dissociative ionization of gaseous Sc(OH)₃ to Sc(OH)₂⁺ + OH + 2e⁻ by electron impact by B2GP-PLYP-D3(BJ)//ωB97X-D3(BJ) (remark: not checked against measurements) => thermochemical threshold at 0 K 11.48 eV
amorphous TiO₂ with 4.1×10¹⁴ OH/cm², reaction MoCl5 → MoCl4* + Cl* at a full inhibitor layer of bis(dimethylamino)dimethylsilane (bound by SiMe2(NMe2)2 + H* → SiC4H12N* + C2H7N; 2.0 per nm²), 1.46 nm² surface unit cell, gas-phase pressure of 10 Pa by transition-state theory on r2SCAN+rVV10 (remark: not checked against measurements; in the adsorbed product the ligand only bridges to the surface; one patch of a glass that a learned potential made; the adsorbed precursor is ionized, so this holds only at about one per cell; the product can fall back, so it assumes a further step that takes 1 s; with estimated vibrations) => common logarithm of the net per-site reaction rate in s⁻¹ at 250 °C, competition from other reactions ignored -6.7, common logarithm of the net per-site reaction rate in s⁻¹ at 400 °C, competition from other reactions ignored -8.3, common logarithm of the net per-site reaction rate in s⁻¹ at 550 °C, competition from other reactions ignored -9.4
a free-standing (110) film of 2 cation layers cut from tetragonal (P42/nmc) ZrO2, indexed on a 3.6 × 3.6 × 5.2 Å cell, with 2 H2O taken up on each face per 26 Å² cell by r2SCAN+rVV10 (remark: not checked against measurements) => average Bader charge on the cations of cation plane 1, counting inwards from the surface (mean of the two sides) 2.71 e
RhO(CH₂CHCHCH₂)* → Rh(CH₂CHCHCH₂)* + O* on Rh(111) by optB88-vdW//rev-vdW-DF2 (remark: the same calculation in rev-vdW-DF2 missed its lab check; the saddle has no imaginary mode on a rigid slab; DFT didn't follow the whole path) => activation barrier relative to the adsorbed reactant 0.01 eV
gas-phase dissociative electron attachment e⁻ + SiMe3(O2CH) → SiMe2(O2CH) + CH3⁻ by B2GP-PLYP-D3(BJ)//ωB97X-D3(BJ) (remark: not checked against measurements) => thermochemical threshold at 0 K 3.96 eV
monoclinic gallium aluminum nitride (GaAl₇N₈) in Cm, As-on-N substitution, chemically ordered alloy, host site 2a with 3 Al/1 Ga coordination, d_avg = 1.91 Å by DD-RSH-CAM (remark: a further charge may be stable) => most positive stable charge state 6 e, lower limit of the stable charge states 0.00 e
bare C54-TiSi2(001), reaction Hf(NMe2)4 → Hf(NMe2)3* + NMe2* (Hf(NMe2)4 = tetrakis(dimethylamido)hafnium) at a full inhibitor layer of aniline (bound by aniline → C6H6N* + H*; 4.5 per nm²), less one molecule per cell,, 1.57 nm² cell, gas at 10 Pa by transition-state theory on rev-vdW-DF2//r2SCAN+rVV10 (remark: not checked against measurements; other bonds change too; the product can fall back, so it assumes a further step that takes 1 s; the slab has a lower form; with estimated vibrations) => common logarithm of the net per-site reaction rate in s⁻¹ at 150 °C, competition from other reactions ignored -21.7, common logarithm of the net per-site reaction rate in s⁻¹ at 250 °C, competition from other reactions ignored -21.2, common logarithm of the net per-site reaction rate in s⁻¹ at 350 °C, competition from other reactions ignored -20.8
aqueous cleavage of the Si-H bond of Si(OSiH3)(SiH3)(OH)-H (a cluster model of silicon with oxygen) by OH⁻, 3 additional explicit H₂O, etchant at 1 mol L⁻¹, associative reaction path by DLPNO-CCSD(T)/CBS//B3LYP-D4 plus ωB97M-V/SMD solvation (remark: this method missed its lab check) => Gibbs free energy of the reactant complex relative to the separated reactants at 25 °C -16.7 kJ mol⁻¹, Gibbs free energy of the first transition state (Si-O bond formation and 2 H transfers) relative to the separated reactants at 25 °C 35.4 kJ mol⁻¹, G(first intermediate, adduct) − G(separated reactants) at 25 °C 0.2 kJ mol⁻¹, free energy of the second transition state (Si–H bond breaking) relative to the isolated reactants at 25 °C 35.8 kJ mol⁻¹, ΔG(IM2) relative to isolated reactants (bond cleaved, new group on central atom, T = 25 °C) 18.5 kJ mol⁻¹, relative free energy of the product complex (PC) at 25 °C, with the sum of the isolated reactants set to zero -103.8 kJ mol⁻¹
Zr adatom on free-standing monolayer 2H-WS₂ by HSE06 (remark: the same atoms are lower as another defect; such sites, shapes and spins missed their lab check) => total spin moment, charge state -1 5 μ_B, nearest-neighbor Zr–S distance in charge state -1 2.44 Å, Δz of Zr above the outermost atomic plane (q = -1) 1.61 Å, Bader charge on Zr (q = -1) 1.01 e
interstitially incorporated Mg in amorphous TaC, relaxed from the largest voids, site-averaged by r²SCAN (remark: not checked against measurements; a learned potential made the glass; the glass settled further at some sites) => formation energy in the Mg-rich limit (bulk Mg reference) -0.64 eV
monoclinic (P21/c) HfO2 with Gd on 6.25% of the cation sites, Si on 3.12% of the cation sites and compensating vacancies on 1.56% of the O sites, stress-free, one quasi-random Hf29Gd2SiO63 cell by r2SCAN+rVV10 (remark: not checked against measurements) => energy relative to the polar orthorhombic Pca2_1 phase -29.4 meV per formula unit
BCl3 adsorbed on bare wurtzite ZnO(10-10), coverage 0.75 per nm², reacted: split into BCl2 (on O and Zn) and Cl (on Zn), 1 B-Cl bond opened by RPBE-D3//r2SCAN+rVV10 (remark: not checked against measurements; other products may be lower) => reactive adsorption energy E_ads vs. gas-phase adsorbate (more negative = stronger binding) -2.69 eV
a-InGaZnO (In:Ga:Zn = 2:1:1), O atom (bonded to 2 In and 1 Ga; to 2 In, 1 Ga and 1 Zn without the defect; 1.73 Å from the defect) at interstitial H (charge +1; as a hydroxyl; nearest metals Zn at 2.5 Å, Ga at 2.5 Å, In at 2.6 Å, Ga at 2.7 Å and In at 2.8 Å) by LAK on r2SCAN geometries (remark: such values missed their lab check; a learned potential made the glass; the sign means little, as η is near 1) => NQCC C_Q for ¹⁷O 2.64 MHz
bare Mo(110), C atom (in C4H9S; bonded to 2 H and 2 C; the higher in binding energy of 2 such) of reacted BuSH (split into C4H9S (on Mo) and H (on Mo)), coverage 0.89 per nm² by r2SCAN+rVV10 (remark: other products may be lower) => bond distance R(C–H) 1.10 Å, internuclear distance of the carbon-carbon bond 1.52 Å, vertical position with respect to the top non-H surface atom prior to adsorption 3.9 Å
gaseous Ru(CO)4(SMe2)⁺, doublet, cation of: tetracarbonyl(dimethyl sulfide)ruthenium by ωB97X-D3(BJ) => stockholder (Hirshfeld) charge on Ru 0.26 e, min. signed Hirshfeld charge on one CO ligand 0.09 e, highest net charge on an individual carbonyl ligand from Hirshfeld population analysis 0.11 e, Hirshfeld charge on the dimethyl sulfide ligand 0.39 e, spin population (Hirshfeld) of the ruthenium atom 0.65, min. Hirshfeld spin pop., single carbonyl ligand 0.07
an isolated pair of neutral Sr and Bi atoms, lowest electronic state found, relative to the separate atoms by scalar-relativistic PBE0 (remark: not checked against measurements; lacks spin-orbit coupling, which matters here) => pair potential V(r) at r = 1.8 Å 15.26 eV, pair potential V(r) at r = 2 Å 7.201 eV, pair potential V(r) at r = 2.2 Å 3.039 eV, pair potential V(r) at r = 2.4 Å 0.996 eV, pair potential V(r) at r = 2.6 Å -0.171 eV, pair potential V(r) at r = 2.8 Å -0.762 eV